First-principles data

formula & case & method & remark & ⁶⁷Zn NMR quadrupolar coupling parameter C_Q [MHz] & electric field gradient asymmetry parameter \\
\hline
a-InGaZnO$_4$ (low density, 5.53 g/cc) & Zn atom (bonded to 4 O; 3.62 Å from the defect) at an O vacancy (charge 0; the missing O was bonded to 2 In and 1 Ga; nearest metals Ga at 1.2 Å, In at 1.8 Å, In at 2.6 Å, Ga at 3.3 Å and Zn at 3.6 Å) & r2SCAN & such values missed their lab check; a learned potential made the glass & 20.0 & 0.62 \\